crystal	case	method	remark	result
amorphous In-Ga-Zn-O (In:Ga:Zn = 3:1:2)	O atom (bonded to 1 In, 1 Ga and 2 Zn at 1.91 to 2.11 Å), defect-free, quenched sample 1	HSE06 on r2SCAN geometries	such values missed their lab check; a learned potential made the glass	quadrupole coupling C_Q of ¹⁷O 1.78 MHz
gallium zinc oxide (amorphous, 5 Ga per 1 Zn)	O atom (bonded to 2 Ga and 1 Zn; 3.45 Å from the defect) at an O vacancy (charge +2; the missing O was bonded to 2 Ga and 1 Zn; nearest metals Ga at 2.0 Å, Zn at 2.4 Å, Ga at 2.9 Å, Ga at 3.0 Å and Ga at 3.1 Å)	r²SCAN	such values missed their lab check; a learned potential made the glass; includes a lasting rearrangement of the glass	quadrupole coupling C_Q of ¹⁷O 5.08 MHz; field-gradient asymmetry η 0.69